First-principles data

HSE06 on r2SCAN geometries gives a Ga atom (neighbours O at 1.84, 1.85, 1.89 and 1.97 Å; nearest metal In at 3.06 Å; 1.76 Å from the defect) at an O vacancy (charge +1; the missing O was bonded to 2 Ga and 1 Zn; nearest metals Ga at 1.8 Å, Ga at 1.8 Å, Zn at 2.2 Å, Ga at 3.2 Å and In at 3.4 Å) in amorphous InGaZnO4 of low density (5.24 g/cm³) (remark: a learned potential made the glass; this form is never the stable one in HSE06) a s-like net spin within the atom's PAW radius of 0.017 electrons, a p component of the local spin magnetization in the PAW sphere of 0.026 electrons and an on-site d spin population (PAW sphere) of 0.012 electrons.